Computed values

We ran PBEsol on a (100)-oriented surface of ordered Sr₃In₀.₅Al₀.₅ [I4/mmm, no. 139] (14.3 Å film) and found that its surface energy is 0.47 J/m2.

When a (100)-oriented surface of Tl₂HgSnTe₄ [I4̄2m, no. 121] (8.4 Å film) is calculated with mBEEF (remark: doubtful: it includes the strain energy of another functional's geometry), the surface energy is 0.09 J/m2.

We ran SevenNet-0 (machine-learned potential) on the (110) surface of V2MoCr [P4/mmm] (8.4 Å film) and found that its surface energy is 2.94 J/m2.

When a (110)-oriented surface of TiTaWAl [F4̄3m, no. 216] (6.7 Å film) is calculated with r2SCAN+SOC, the surface energy is 2.45 J/m2.

When a (101̄0)-oriented surface of Mg₅Zn [R32, no. 155] (7.7 Å film) is calculated with PBEsol, the surface energy is 0.75 J/m2.

When the (100) surface of WPtAu [P4/nmm] (6.9 Å film) is calculated with HSEsol (remark: doubtful: it includes the strain energy of another functional's geometry), the surface energy is 2.57 J/m2.

When a (112̄0)-oriented surface of HfZrCS [R3m, no. 160] (5.0 Å film) is calculated with MACE-MPA-0 (machine-learned potential), the surface energy is 1.99 J/m2.

When a (010)-oriented surface of ordered Mg₀.₄Zn₀.₆S₀.₂Se₀.₈ [Cm, no. 8] (8.1 Å film) is calculated with PET-OMat-S (machine-learned potential), the surface energy is 0.37 J/m2.

When a (001)-oriented surface of SrPb₂F₆ [Immm, no. 71] (6.2 Å film) is calculated with r2SCAN, the surface energy is 0.34 J/m2.

We ran PET-MAD-S 1.6 (machine-learned potential) on a (100)-oriented surface of ordered Hf₀.₅Zr₀.₅SnS₄ [I4̄m2, no. 119] (4.2 Å film) and found that its surface energy is 0.33 J/m2.

We ran HSE06 on a (100)-oriented surface of Au₂Cu₁₃ [P1̄, no. 2] (10.7 Å film) (remark: doubtful: it includes the strain energy of another functional's geometry) and found that its surface energy is 1.48 J/m2.

When a (001)-oriented surface of RbAuCdS₂ [Pcca, no. 54] (7.0 Å film) is calculated with PBEsol, the surface energy is 0.45 J/m2.

When a (110)-oriented surface of ordered W₀.₁Mo₀.₉ [P4/mmm, no. 123] (8.9 Å film) is calculated with r2SCAN+SOC (remark: doubtful: it includes the strain energy of another functional's geometry), the surface energy is 3.09 J/m2.

When the (010) surface of MgCd2STe2 [Cm] (11.0 Å film) is calculated with PET-MAD-S 1.6 (machine-learned potential), the surface energy is 0.34 J/m2.

When a (100)-oriented surface of IrZn₈ [I4/mmm, no. 139] (4.1 Å film) is calculated with HISS (remark: doubtful: it includes the strain energy of another functional's geometry), the surface energy is 1.00 J/m2.

When a (110)-oriented surface of Sc₂Zr₃C₄ [C2/m, no. 12] (12.5 Å film) is calculated with vdW-DF3-opt2 (remark: doubtful: it includes the strain energy of another functional's geometry), the surface energy is 2.99 J/m2.

When a (112̄0)-oriented surface of CaYRh₄Sn₂ [P6̄m2, no. 187] (8.9 Å film) is calculated with r2SCAN, the surface energy is 1.33 J/m2.

When a (001)-oriented surface of CaNiSi₂ [Cmcm, no. 63] (5.8 Å film) is calculated with mBEEF (remark: doubtful: it includes the strain energy of another functional's geometry), the surface energy is 1.29 J/m2.

When a (110)-oriented surface of Sc₃MnNi₂ [P4/mmm, no. 123] (6.6 Å film) is calculated with HSE06 (remark: doubtful: it includes the strain energy of another functional's geometry), the surface energy is 1.37 J/m2.

When the (110) surface of V4Mo5 [C2/m] (3.7 Å film) is calculated with r2SCAN, the surface energy is 3.13 J/m2.

When a (112̄0)-oriented surface of SrAgIn₂ [R3̄m, no. 166] (4.7 Å film) is calculated with LDA (remark: doubtful: it includes the strain energy of another functional's geometry), the surface energy is 0.80 J/m2.

When a (112̄0)-oriented surface of ordered In₀.₅Ga₀.₅O [R3̄m, no. 166] (7.5 Å film) is calculated with r2SCAN+D3(BJ)-ATM (remark: doubtful: it includes the strain energy of another functional's geometry), the surface energy is 1.53 J/m2.

We ran PET-OMAD-S (machine-learned potential) on a (110)-oriented surface of LaPdSi [I4₁md, no. 109] (12.0 Å film) and found that its surface energy is 0.98 J/m2.

We ran PBEsol on a (112̄0)-oriented surface of ordered Hf₀.₅Zr₀.₅Cu₃ [R3̄, no. 148] (3.7 Å film) and found that its surface energy is 2.08 J/m2.